Calculated properties

DFT-PBEsol gives HfTi3C2N2 [I4/mmm] an electrical resistivity at 300 K of 17.8 μΩ-cm.
rev-vdW-DF2 predicts that Fe3Co4Ge [P4/mmm] (at 2 GPa) has a D(E) averaged from about 0.2 eV below to about 0.2 eV above EF of 0.847 states/eV per atom, a spin polarization near EF of -56.55 % and a highest spin magnetic moment among all atomic sites of 2.771 Bohr magnetons.
rVV10 gives NiCoS2 [P-4m2] (+1% uniaxial strain along [100]) a unit-cell parameter c of 4.878 angstrom, a ρ of 4.516 g/cm^3, a mean nearest-neighbor separation of 2.231 angstrom, a shortest S nearest-neighbour distance of 2.231 angstrom, a longest S bond length in the first coordination shell of 2.235 angstrom and an avg. transverse strain εT of -0.355 %.
DFT-HSE06 gives Nb4ZnAlC2 [P-6m2] a mean atomic volume of 14.5 Å3/atom.
DFT-HSE06 predicts that MgZrRuRh [P4mm] has a calculated bandgap energy of 0.00 eV.
DFT-HSE06 gives Na2ZnSnSeS3 [Cm] a calculated bandgap energy of 2.10 eV.
SOGGA gives gadolinium vanadate [I4_1/amd] an E_f of -3.03 eV/atom.
DFT-r2SCAN gives LaAgMoWO8 [I-4] a mean atomic volume of 14.0 Å3/atom.